Ag grain-boundary diffusion in the (10-12)[1-210] symmetric tilt GB of HCP Ru was studied in PBEsol (remark: the same calculation in r2SCAN missed its lab check), where its substitutional silver energy relative to the most stable silver state there equals 0.00 eV and its relative energy of the substitutional Ag–vacancy pair on Ru sites, referenced to the most stable Ag state there equals 1.19 eV.